According to r2SCAN+U shifted to the HSE06 gap, BaMnF₆ (R-3m, no. 166) has a long-wavelength index of refraction of 1.63, a high-frequency dielectric constant of 2.67, a real part of the complex refractive index at 589 nm of 1.65, a static electronic birefringence of 0.029, a birefringence (λ = 589 nm) of 0.030 and a ν_d of 42.
According to DFT (r2SCAN), Hf₅FeSb₂ (I4/mcm, no. 140) has a Fermi-level density of states of 0.74 per eV per atom.
At the DFT (r2SCAN) level, Y3Ag4Zn4 (Immm) shows a width of the photon-energy range with hyperbolic dispersion of 0.00 eV and an interband ε_2 averaged over 800–2500 nm of 38.
At the r2SCAN+U level, Ba2Cu(PO4)2 (C2/m) shows a calculated smallest direct band-gap energy E_g,dir of 2.51 eV.
According to r2SCAN+rVV10, C₃H₃N₅O₄ (P2₁/c, no. 14) has an effective mass of holes at 7° to the bc-plane normal of 4.0 m0, a hole effective mass along [010] of 8.1 m0 and a hole band mass in a direction inclined at 7° to [001] of 20 m0.
According to r2SCAN+rVV10, C₁₇H₁₄N₂O (P-1, no. 2) has an elastic modulus c24 of 0.4 GPa, an elastic modulus c25 of 0.7 GPa, an elastic modulus c26 of -0.9 GPa, an elastic modulus c34 of 1.3 GPa, an elastic modulus c35 of -1.6 GPa and an elastic modulus c36 of 1.0 GPa.
At the r2SCAN+rVV10 level, C7H8BiBr3Te (P21/c) shows a hole effective mass along [010] of 4.6 m0 and a hole band mass in a direction inclined at 20° to [001] of 13 m0.
At the DFT (r2SCAN) level, Mn₃Fe (Cmcm, no. 63) shows a mean atomic volume of 13 Å3/atom.
According to r2SCAN+rVV10 shifted to the HSE06 gap, RbAgOsBr₆ (C2, no. 5) has a b-axis refractive index at 589 nm of 0.89, an index of refraction at 589 nm along a principal axis tilted 17° from a of 1.66 and a refractive index (589 nm, 15° from c) of 1.93.
At the DFT (r2SCAN) level, MgZnGa2 (P4/mmm) shows a Fermi-level density of states of 0.31 per eV per atom.
At the DFT (r2SCAN) level, IrPdAs (P4/nmm, no. 129) shows a 450 nm reflectance of 48 %, a 550 nm reflectance of 57 %, a 633 nm reflectance of 60 % and a 650 nm reflectance of 60 %.
At the DFT (r2SCAN) level, Wadsley–Roth Nb₉O₂₁(PO₄) (I-4, no. 82) shows an electronic band gap at the r2SCAN level without SOC of 2.70 eV.